Computed values

crystal  system  theory  remark  reaction energy (final less initial state) [eV]
regular In-O bond near the a-HfO2/a-In3GaZn2O8 interface  2.3 Å into the amorphous In3GaZn2O8 from interface 1, total charge 0, reaction: among the atoms of In-O + HF, a step that breaks O-H and forms O-H  RPBE  one path at one site in one model; not checked against measurements  0.34
vacant O site near the boundary between non-crystalline HfO2 and non-crystalline SiO2  2.0 Å into the amorphous HfO2 from interface 1, total charge 0, reaction: among the atoms of the O vacancy + H2, a step that breaks Hf-H, Hf-O, Hf-H, Hf-O, Hf-O and Hf-H and forms Hf-O, Hf-H, Hf-O, Hf-O, Hf-O, Hf-O, Hf-H, Hf-H and O-Si  HISS  one path at one site in one model; may include a change elsewhere in the stack; the start differs between HSE06 and r2SCAN; not checked against measurements  -0.26